{"formula": "β-(InxGa1−x)2O3 (x = 0.125)/β-Ga2O3 interface (substrate: β-AlIn0.5Ga0.5O3(010))", "xc": "a dielectric-dependent hybrid + SOC", "remark": "this method failed a lab check: barrier for holes", "VBO (β-In0.25Ga1.75O3 − β-Ga2O3) [eV]": -0.046}
{"formula": "KNbO3/KNbxSb1−xO3 (x = 0.5) interface (substrate: KNb0.5Sb0.5O3(001))", "xc": "a dielectric-dependent hybrid + SOC", "VBO (KNbO3 − KNb0.5Sb0.5O3) [eV]": 0.444, "calculated energy gap of KNbO3 [eV]": 2.909, "calculated energy gap of KNb0.5Sb0.5O3 [eV]": 4.527}
{"formula": "MgxZn1−xO (x = 0.375)/CdxZn1−xO (x = 0.1875) interface (substrate: Mg0.0625Zn0.9375O(10−10))", "xc": "HSE06 + SOC", "remark": "this method failed a lab check: barrier for holes", "VBO (Mg0.375Zn0.625O − Cd0.1875Zn0.8125O) [eV]": -0.469}
{"formula": "β-Al1.5In0.25Ga0.25O3/β-(AlxGa1−x)2O3 (x = 0.375) interface (substrate: β-Al1.5In0.25Ga0.25O3(−201))", "xc": "a dielectric-dependent hybrid + SOC", "remark": "this method failed a lab check: barrier for holes", "VBO (β-Al1.5In0.25Ga0.25O3 − β-Al0.75Ga1.25O3) [eV]": -0.012}
{"formula": "BaSnO3/LaLuxY1−xO3 (x = 0.75) interface (substrate: LaLu0.75Y0.25O3(001))", "xc": "a dielectric-dependent hybrid + SOC", "VBO (BaSnO3 − LaLu0.75Y0.25O3) [eV]": -0.662, "calculated energy gap of BaSnO3 [eV]": 2.676, "calculated energy gap of LaLu0.75Y0.25O3 [eV]": 6.604}
{"formula": "AlAs/Zn0.5Mg0.5S0.875Te0.125 on Ge(110)", "xc": "HSE06 + SOC", "VBO (AlAs − Zn0.5Mg0.5S0.875Te0.125) [eV]": 0.963, "calculated energy gap of AlAs [eV]": 1.967, "calculated energy gap of Zn0.5Mg0.5S0.875Te0.125 [eV]": 3.019}
{"formula": "SrSnxGe1−xO3 (x = 0.25)/LaxBi1−xGaO3 (x = 0.5) interface (substrate: SrTiO3(001))", "xc": "a dielectric-dependent hybrid + SOC", "VBO (SrSn0.25Ge0.75O3 − La0.5Bi0.5GaO3) [eV]": -0.681, "calculated energy gap of SrSn0.25Ge0.75O3 [eV]": 2.985, "calculated energy gap of La0.5Bi0.5GaO3 [eV]": 4.110}
{"formula": "Sr0.5Pb0.5TiO3/SrTiO3 on NaTaO3(001)", "xc": "a dielectric-dependent hybrid + SOC", "VBO (Sr0.5Pb0.5TiO3 − SrTiO3) [eV]": 0.965, "calculated energy gap of Sr0.5Pb0.5TiO3 [eV]": 2.468, "calculated energy gap of SrTiO3 [eV]": 3.488}
{"formula": "Al0.375Ga0.625P0.625Sb0.375/MgS1−xSex (x = 0.375) interface (substrate: AlAs(110))", "xc": "HSE06 + SOC", "VBO (Al0.375Ga0.625P0.625Sb0.375 − MgS0.625Se0.375) [eV]": 2.351, "calculated energy gap of Al0.375Ga0.625P0.625Sb0.375 [eV]": 1.444, "calculated energy gap of MgS0.625Se0.375 [eV]": 3.942}
{"formula": "LaGaO3/CaHfO3 interface (substrate: CaSnO3(001))", "xc": "a dielectric-dependent hybrid + SOC", "VBO (LaGaO3 − CaHfO3) [eV]": 0.359, "calculated energy gap of LaGaO3 [eV]": 5.580, "calculated energy gap of CaHfO3 [eV]": 6.714}
{"formula": "BaSnO3/BaxCa1−xZrO3 (x = 0.5) interface (substrate: Ba0.5Ca0.5ZrO3(001))", "xc": "a dielectric-dependent hybrid + SOC", "VBO (BaSnO3 − Ba0.5Ca0.5ZrO3) [eV]": -0.108, "calculated energy gap of BaSnO3 [eV]": 3.156, "calculated energy gap of Ba0.5Ca0.5ZrO3 [eV]": 5.555}
{"formula": "KTaO3/LaAlxY1−xO3 (x = 0.25) interface (substrate: PrScO3(001))", "xc": "a dielectric-dependent hybrid + SOC", "VBO (KTaO3 − LaAl0.25Y0.75O3) [eV]": 0.117, "calculated energy gap of KTaO3 [eV]": 3.677, "calculated energy gap of LaAl0.25Y0.75O3 [eV]": 6.661}
{"formula": "Ca0.5Pb0.5Hf0.25Ti0.75O3/YScO3 on SrTiO3(001)", "xc": "a dielectric-dependent hybrid + SOC", "VBO (Ca0.5Pb0.5Hf0.25Ti0.75O3 − YScO3) [eV]": 1.358, "calculated energy gap of Ca0.5Pb0.5Hf0.25Ti0.75O3 [eV]": 2.361, "calculated energy gap of YScO3 [eV]": 6.835}
{"formula": "Zn0.5Cd0.5S0.375Se0.625/Al0.875Ga0.125As0.25Sb0.75 interface (substrate: InP(110))", "xc": "HSE06 + SOC", "VBO (Zn0.5Cd0.5S0.375Se0.625 − Al0.875Ga0.125As0.25Sb0.75) [eV]": -1.519, "calculated energy gap of Zn0.5Cd0.5S0.375Se0.625 [eV]": 1.841, "calculated energy gap of Al0.875Ga0.125As0.25Sb0.75 [eV]": 1.028}
{"formula": "YInO3/YGaO3 interface (substrate: SrTiO3(001))", "xc": "a dielectric-dependent hybrid + SOC", "VBO (YInO3 − YGaO3) [eV]": 0.426, "calculated energy gap of YInO3 [eV]": 4.898, "calculated energy gap of YGaO3 [eV]": 5.972}
{"formula": "BiScO3/SrHfxSn1−xO3 (x = 0.5) interface (substrate: BiScO3(001))", "xc": "a dielectric-dependent hybrid + SOC", "VBO (BiScO3 − SrHf0.5Sn0.5O3) [eV]": 1.418, "calculated energy gap of BiScO3 [eV]": 3.488, "calculated energy gap of SrHf0.5Sn0.5O3 [eV]": 6.879}
{"formula": "InxAl1−xN (x = 0.125)/AlxGa1−xN (x = 0.9375) interface (substrate: AlN(0001))", "xc": "HSE06 + SOC", "remark": "this method failed a lab check: barrier for holes", "VBO (In0.125Al0.875N − Al0.9375Ga0.0625N) [eV]": 0.282}
{"formula": "Ge/ZnxMg1−xSe (x = 0.6875) interface (substrate: GaAs(110))", "xc": "HSE06 + SOC", "VBO (Ge − Zn0.6875Mg0.3125Se) [eV]": 1.772, "calculated energy gap of Ge [eV]": 0.711, "calculated energy gap of Zn0.6875Mg0.3125Se [eV]": 2.597}
{"formula": "β-AlIn0.25Ga0.75O3/β-Al0.5In0.25Ga1.25O3 on β-Ga2O3(−201)", "xc": "a dielectric-dependent hybrid + SOC", "remark": "this method failed a lab check: barrier for holes", "VBO (β-AlIn0.25Ga0.75O3 − β-Al0.5In0.25Ga1.25O3) [eV]": -0.212}
{"formula": "In0.125Ga0.875As0.6875P0.3125/Ge interface (substrate: Ge(110))", "xc": "HSE06 + SOC", "VBO (In0.125Ga0.875As0.6875P0.3125 − Ge) [eV]": -0.679, "calculated energy gap of In0.125Ga0.875As0.6875P0.3125 [eV]": 1.434, "calculated energy gap of Ge [eV]": 0.716}
{"formula": "HgxMg1−xTe (x = 0.5)/InSb interface (substrate: InSb(110))", "xc": "HSE06 + SOC", "VBO (Hg0.5Mg0.5Te − InSb) [eV]": -0.723, "calculated energy gap of Hg0.5Mg0.5Te [eV]": 1.155, "calculated energy gap of InSb [eV]": 0.077}
{"formula": "KNbO3/Ba0.5Sr0.5TiO3 on Ba0.5Sr0.5TiO3(001)", "xc": "a dielectric-dependent hybrid + SOC", "VBO (KNbO3 − Ba0.5Sr0.5TiO3) [eV]": -0.182, "calculated energy gap of KNbO3 [eV]": 2.939, "calculated energy gap of Ba0.5Sr0.5TiO3 [eV]": 3.286}
{"formula": "LaScO3/LaxBi1−xLuO3 (x = 0.5) interface (substrate: La0.5Bi0.5LuO3(001))", "xc": "a dielectric-dependent hybrid + SOC", "VBO (LaScO3 − La0.5Bi0.5LuO3) [eV]": -0.657, "calculated energy gap of LaScO3 [eV]": 5.948, "calculated energy gap of La0.5Bi0.5LuO3 [eV]": 3.986}
{"formula": "β-Ga2O3/β-(AlxGa1−x)2O3 (x = 0.625) interface (substrate: β-Al1.25Ga0.75O3(010))", "xc": "a dielectric-dependent hybrid + SOC", "remark": "this method failed a lab check: barrier for holes", "VBO (β-Ga2O3 − β-Al1.25Ga0.75O3) [eV]": 0.065}